First-principles data

TlInSe2O6F2 (space group Pm) by r²SCAN (remark: doubtful: the cell and its end members may not have kept one structure) -> mixing energy relative to InSeO₃F and TlSeO₃F in the P21/m structure 7.134 meV/atom